First-principles data

Calculations on the gas-phase dissociation TaF4(OiPr)⁺ → TaF3(OiPr)⁺ + F with ωB97M-V//ωB97X-D3(BJ) (remark: not checked against measurements) yield a dissociation energy at 0 K of 2.31 eV.
With transition-state theory on r2SCAN+rVV10, we obtain for the reaction [C5H7O2]* + Hf(NMe2)4 → NMe2* + [C5H7O2]Hf(NMe2)3* (Hf(NMe2)4 = tetrakis(dimethylamido)hafnium) at a full inhibitor layer of acetylacetone (enol) (bound by Hacac + OH* → C5H7O2* + H2O; 2.0 per nm²), less one molecule per cell, on amorphous TiO2 with 4.1 OH/nm² (supercell area 1.46 nm², p_gas = 10 Pa) (remark: not checked against measurements; from a constrained structure, not a true saddle; one patch of a glass that a learned potential made; the product can fall back, so it assumes a further step that takes 1 s; with estimated vibrations) a log10 of the site-normalised net rate (s⁻¹) at 150 °C, parallel reactions not considered of -5.3, a log10 of the site-normalised net rate (s⁻¹) at 250 °C, parallel reactions not considered of -7.6 and a log10 of the site-normalised net rate (s⁻¹) at 350 °C, parallel reactions not considered of -9.6.
Calculations on the reaction SiFClBr⁺(g) → SiClBr(g) + F⁺(g) with ωB97M-V//ωB97X-D3(BJ) (remark: not checked against measurements) yield a dissociation energy at 0 K of 13.98 eV.
Calculations on the reaction Al(acac)(CH3)2* → Al(CH3)2* + acac* on Ru(0001) (acac: acetylacetonate) with r2SCAN+rVV10//rev-vdW-DF2 (remark: the same calculation in rev-vdW-DF2 missed its lab check; only an estimate, as no saddle converged; further bonds break past the saddle) yield an apparent activation barrier, referenced to the gas-phase reactant of -1.58 eV.